Calculated properties

Compound & Space group & System & Method & Remark & Result & measured \\
\hline
ordered SnS1.5Se0.5 & #156 & V(Se)× center, 24 atoms per supercell & PBE+D3(BJ) & - & avg. 1NN radial relaxation around the defect (+ outward, − inward) -0.001 angstrom; displacement d_max of the most displaced host atom 0.621 angstrom & - \\
manganosite (manganous oxide) & - & (001)-oriented surface, d_slab = 13.0 Å & PBEsol & not the ground state & computed VBM–CBM gap 0.00 eV & bulk MnO (Fm-3m): band gap = 3.7 eV \\
Mg (elemental magnesium) & #63 & - & PBEsol & - & density of electronic states g(E) within roughly 0.4 eV on either side of the Fermi level 0.409 states/eV per atom; Drude ħω_p (rms average over x, y and z) 7.688 eV; direction-averaged ρλ 9.624 10⁻¹⁶ Ω m² & - \\
SnAgIn2Au & #38 & - & PBEsol & - & theoretical density 10.04 g/cm^3; ⟨d_NN⟩ 2.979 angstrom; a-axis lattice constant 4.453 angstrom; cell parameter along the b axis 4.575 angstrom; unit-cell parameter c 21.21 angstrom; mean Sn–neighbor distance (12 nearest neighbors) 3.109 angstrom & - \\
MnBi (manganese bismuthide) & #194 & (11-20)-oriented surface, d_slab = 6.3 Å & MS2 & - & computed VBM–CBM gap 0.00 eV & bulk MnBi (low-temperature phase, NiAs type, P63/mmc): band gap = 0 eV (metallic, no gap) \\
Ge3Si3N8 & Cc & - & MACE-MPA-0 (machine-learned potential) & - & ΔE_f -0.63 eV atom⁻¹ & - \\
Si2GeN4 & #11 & - & WC & doubtful: it includes the strain energy of another functional's geometry & ΔE_f -0.80 eV atom⁻¹ & - \\
Na2Li & P-3m1 & - & LAK & doubtful: it includes the strain energy of another functional's geometry & mixing energy relative to Li and Na in the Im-3m structure 37.72 meV per atom & - \\
WMoS4 & Cm & sheet, 2 layers & PET-OMAD-S+D3(BJ) (machine-learned potential) & - & cleaving energy 0.94 J m⁻² & - \\
ordered GeSe0.25S0.75 & - & two-dimensional structure & SevenNet-l3i5 (machine-learned potential) & - & largest normal-mode wavenumber at the simulation cell's Brillouin-zone center 269.0 cm^-1; enthalpy of mixing from the two-dimensional end members GeSe and GeS of the same structure type 2.154 meV per atom & - \\
FeNi & - & (110)-oriented film, thickness ≈ 9 Å, indexed as {100} in the underlying cubic cell, Mn substituted for the outermost Fe & PBE & - & work function 4.31 eV & - \\
SnNiCuAg & #25 & - & PBE & - & density of electronic states g(E) within roughly 0.4 eV on either side of the Fermi level 0.436 states/eV per atom & - \\